Simulation summary

Cu (111), bare, reaction [C8H17S]* + Ru(EtCp)2 → EtCp* + [C8H17S]Ru(EtCp) (Ru(EtCp)2 = bis(ethylcyclopentadienyl)ruthenium) at a full inhibitor layer of 1-octanethiol (bound by OctSH → C8H17S* + ½ H2; 6.1 per nm²), slab cell with a surface area of 1.48 nm² by r²SCAN+rVV10 (remark: not checked against measurements; an inhibitor lifts off the surface, over an unknown barrier; from a constrained structure, not a true saddle) → transition-state energy (relative to the separated reactants) 8.32 eV, activation barrier (from the adsorbed state) 8.77 eV
alpha-quartz silica, Ir_Si defect, charge +2, spin 1/2, about C2 symmetry, nucleus: Ir with 4 O at 1.77 to 1.80 Å, part of the defect and with the most spin by PBEsol on HSE06 geometries → net spin on the atom (in its Voronoi cell) 0.432 electrons
amorphous Si3N4 with 4.3 NH2 and 4.3 NH per nm², reaction [C2H3O2]* + Ru(EtCp)2 → EtCp* + [C2H3O2]Ru(EtCp) (Ru(EtCp)2 = bis(ethylcyclopentadienyl)ruthenium) at a full inhibitor layer of acetic acid (bound by AcOH + NH2* → C2H3O2* + NH3; 4.3 per nm²), 1.16 nm² cell by HSE06-D3(BJ)//r²SCAN+rVV10 (remark: not checked against measurements; from a constrained structure, not a true saddle; its edge-sharing tetrahedra may be unusually reactive; one patch of a glass that a learned potential made; the slab has a lower form) → transition-state energy (relative to the separated reactants) 5.36 eV, activation barrier (from the adsorbed state) 6.17 eV
D022 Al3Ti(112) / 2.4 O atoms per nm² / D022 Al3Ti(112) junction, sequence from the lowest layer up, close-packed rows parallel, top and bottom leads aligned by LAK + Landauer transport (remark: the same calculation in r2SCAN missed its lab check on sharp joins of pure metals; an idealized interface) → specific resistance 1.08 fΩ m², mean electron reflection probability 35.8 %, Landauer conductance per area 0.3319 ×10¹⁵ S/m²
triclinic HZO in P-1, #2, B_Hf defect, atomically ordered alloy by r²SCAN with HSE06 band edges (remark: this method missed its lab check) → highest stable charge 3 e, lowest stable charge -1 e
amorphous indium gallium zinc oxide with an atomic ratio of In:Ga:Zn = 1:3:6, Zn atom (bonded to 4 O; 2.28 Å from the defect) at interstitial H (charge -1; as a hydroxyl; nearest metals Zn at 2.3 Å, Zn at 2.4 Å, Ga at 2.4 Å, Zn at 2.7 Å and Zn at 2.9 Å) by HSE06 on r²SCAN geometries (remark: such values missed their lab check; a learned potential made the glass; metals trap two of the electrons, and in HSE06 such forms are almost never as stable as charge +1) → quadrupole coupling C_Q of ⁶⁷Zn -21.9 MHz
the reaction BH2OH* → BHOH* + H* on Mo(321) by rev-vdW-DF2 (remark: this method missed its lab check) → activation barrier from the adsorbed reactant 0.22 eV, energy of the transition state relative to the gas-phase reactant -1.88 eV
amorphous In-Ga oxide (In:Ga = 2:1), In atom (bonded to 6 O at 2.12 to 2.24 Å), defect-free, quenched sample 2 by LAK on r²SCAN geometries (remark: such values missed their lab check, which had only other elements; a learned potential made the glass; the sign means little, as η is near 1) → quadrupole coupling C_Q of ¹¹⁵In 135 MHz
cubic carbon in Fd-3m, #227, Hg_C defect, ground-state configuration in each charge state by r2SCAN meta-GGA → relaxation volume (charge +1, Fermi level at the valence band top) 16.7 Å³, relaxation volume (charge +1, Fermi level at the conduction band bottom) 17.6 Å³, slope of the formation energy with tensile biaxial strain in the (001) plane (charge +1, Fermi level at the valence band top) -841 meV/%, slope of the formation energy with tensile strain under uniaxial stress along [110] (charge +1, Fermi level at the valence band top) -415 meV/%
otherwise clean Si0.75Ge0.25(001)-(2×1) coherently strained to Si (−1.0% strain), reaction Cl* + H* → HCl(g) (recombinative desorption) at neighbouring atoms of two dimers in one row (Si-Cl and Si-H), lateral cell area of 2.36 nm² by transition-state theory on HSE06-D3(BJ)//r²SCAN+rVV10 (remark: r2SCAN+rVV10 missed its lab check on barriers; one random arrangement of the alloy; the products lie above the transition state; the saddle may be that of another motion) → log10 of the rate constant of crossing the barrier in s⁻¹ (400 °C) -2.1, log10 of the rate constant of crossing the barrier in s⁻¹ (600 °C) 1.7, log10 of the rate constant of crossing the barrier in s⁻¹ (800 °C) 4.1, log10 of the rate constant of crossing the barrier in s⁻¹ (1000 °C) 5.8
reaction 1/2 Co2(CO)8(g) + 6 SiH2Cl2(g) → CoSi2(s) + 4 SiHCl3(g) + 4 CO(g) + 4 H2(g) by optB88-vdW//rev-vdW-DF2 (remark: this method missed its lab check, putting depositions too far uphill) → electronic reaction energy 1.55 eV, reaction free energy with each gas at 1 bar (200 °C) -1.91 eV, reaction free energy with each gas at 1 bar (300 °C) -2.55 eV, reaction free energy with each gas at 1 bar (400 °C) -3.19 eV
the reaction CH3I* → CH3* + I* on Al-terminated γ-TiAl(110) by optB88-vdW//rev-vdW-DF2 (remark: not checked against measurements) → reaction energy (each species adsorbed separately) -1.17 eV
aqueous Al(OH)2(H2O)-SbH2 + OH⁻ reaction (Al–Sb cleavage, AlSb cluster model), 1 M etchant, +3 explicit H2O, hydrolytic cleavage by ωB97M-V/SMD//B3LYP-D4 (remark: this method missed its lab check; the change with temperature is unreliable; the metal has fewer neighbors than in many solids, so may react far more easily than its film; the metal may hold too few waters; ωB97M-V's barriers on metals are below measured ones) → Gibbs energy barrier at 80 °C (largest rise from the reactants or any minimum reached first) 10.9 kJ/mol, log10 of the Eyring rate per bond in s⁻¹ (80 °C, 1 mol/L of etchant) 11.3
rutile-type TiO2 with 1 substitutional Al on the Ti sublattice and 1 interstitial H per 8-formula-unit cell, film orientation: (110), biaxial strain: -2%, space group: P1, configuration: lowest in energy found by DD-PBE0 on r²SCAN+rVV10 geometries (remark: not checked against measurements) → calculated band gap 3.67 eV
corundum (alumina), C_O defect, charge 0, spin 1, about C2 symmetry, nucleus: O with 4 Al at 1.85 to 1.98 Å, 2.8 Å from the atom with the most spin, mean of 2 alike by HSE06 hybrid DFT → net p spin on the atom (in its PAW sphere) 0.025 electrons
orthorhombic La3Pd5Si in Imma, #74, relaxed using the r2SCAN functional, a the shortest axis and b the longest by HSE06 hybrid DFT → mean Fermi velocity 3.94 ×10⁵ m/s
Ga-Zn-O in the amorphous phase (Ga:Zn at. ratio 2:1), O atom (neighbours Ga at 1.84 Å (which has 4 O), Ga at 1.85 Å (3 O), Zn at 1.97 Å (4 O); 2.59 Å from the defect) at an O vacancy (charge +1; the missing O was bonded to 2 Ga and 1 Zn; nearest metals Ga at 1.8 Å, Zn at 2.4 Å, Ga at 3.0 Å, Ga at 3.1 Å and Ga at 3.2 Å) by LAK on r²SCAN geometries (remark: not checked against measurements; a learned potential made the glass; this form is never the stable one in HSE06) → isotropic ¹⁷O hyperfine coupling -62.7 MHz, principal ¹⁷O hyperfine value (smallest in size) -50.5 MHz, principal ¹⁷O hyperfine value (middle in size) -51.1 MHz, principal ¹⁷O hyperfine value (largest in size) -86.4 MHz
gaseous RuOF4, name: tetrafluorooxoruthenium by PBE0-D3(BJ)//ωB97X-D3(BJ) (remark: not checked against measurements; a ground state's spin is unsure) → adiabatic electron affinity 4.29 eV, anion vertical detachment energy 4.83 eV
In-Ga-O in the amorphous phase (In:Ga at. ratio 1:2), O atom (bonded to 2 In and 2 Ga; 3.38 Å from the defect) at an O vacancy (charge 0; the missing O was bonded to 1 In and 3 Ga; nearest metals In at 1.8 Å, Ga at 1.9 Å, Ga at 2.3 Å, Ga at 2.3 Å and Ga at 3.2 Å) by LAK on r²SCAN geometries (remark: such values missed their lab check; a learned potential made the glass) → quadrupole coupling C_Q of ¹⁷O 3.63 MHz
first TS of Si-N bond scission by H3PO4 in aqueous solution (Si(OH)3-NHSiH3 cluster model of silicon nitride), 3 further explicit waters, etchant at 1 mol/L, associative path; at this point: Si-O forms by ωB97M-V/SMD//B3LYP-D4 → Si-N Wiberg bond order (bond to the leaving group) 0.55, intrinsic atomic orbital charge on the central Si 1.90 e, intrinsic atomic orbital charge on the leaving N -0.94 e, Si-O Wiberg bond order (forming bond) 0.07
one additional O atom incorporated in an amorphous Al60Ti40 matrix, mean over cells, most stable site half filled in equilibrium with ideal triplet O2 gas by PBEsol on rescaled r²SCAN geometries (remark: not checked against measurements; a learned potential made the glass) → log10 of the gas pressure in bar (25 °C) -153.9, log10 of the gas pressure in bar (100 °C) -121.0, log10 of the gas pressure in bar (400 °C) -62.9
adsorbed TiBr on the Si-terminated (111) surface of C54-phase TiSi2 at a preadsorbed Si coverage of 8.8 atoms nm⁻², lateral cell area: 1.36 nm² by r²SCAN+rVV10//rev-vdW-DF2 (remark: the same calculation in rev-vdW-DF2 missed its lab check on clean surfaces) → formation energy (against Ti(s), HBr(g) and H2(g)) -2.78 eV, change in adsorption energy from the clean surface (positive if weaker) -0.18 eV
amorphous form of InGaZnO4, Ga atom (neighbours O at 1.86, 1.89, 1.92, 1.93 and 2.00 Å; nearest metal In at 2.94 Å), sample 7, generated by quenching, no defect introduced by r2SCAN meta-GGA (remark: not checked against measurements; a learned potential made the glass) → initial-state Ga 1s binding-energy shift (relative to its element's mean in the defect-free film) -0.25 eV
amorphous In-Zn oxide (In:Zn = 2:1), Zn atom (bonded to 4 O; 2.32 Å from the defect) at interstitial H (charge +1; as a hydroxyl; nearest metals Zn at 2.3 Å, In at 2.6 Å, In at 2.6 Å, Zn at 2.6 Å and In at 2.9 Å) by LAK on r²SCAN geometries (remark: such values missed their lab check; a learned potential made the glass) → quadrupole coupling C_Q of ⁶⁷Zn -12.0 MHz